- monoclinic CsAlTe3 (cesium aluminum telluride) [P21/c]: r²SCAN+rVV10 splitting of the top two valence bands 0.15 eV